Calculated properties

With r2SCANh, we obtain for ordered Rb₀.₅K₂.₅Na₂Lu₇O₁₃ [Pm] a calculated band gap of 5.0 eV.

With HSE06, we obtain for La₂ScGaO₆ [P2₁/c] a calculated band gap of 6.2 eV.

With r2SCAN, we obtain for Rh2NbGa [Fm-3m] a calculated band gap of 0.0 eV.

With HSEsol, we obtain for LuCu₂BS₄ [I4̄2m] a calculated band gap of 0.8 eV.